OH-terminated α-cristobalite SiO2(101) with 4.9 single Si-OH groups per nm², band of the rock of CH3 bonded to In (the higher in wavenumber of 2 such; 2 modes per cell) at the reacting site after the step Hf-O-H* + InMe3 → Hf-O-InMe2* + CH4 (earlier: HfCl4 binds at O-H and loses Cl as HCl, then H2O replaces the grafted group's Cl with OH, releasing HCl (three times)), 1.6 nm² surface cell / rev-vdW-DF2 (remark: such values missed their lab check in r2SCAN+rVV10; the product may have lower forms) / harmonic freq. (intensity-weighted avg.) 725 1/cm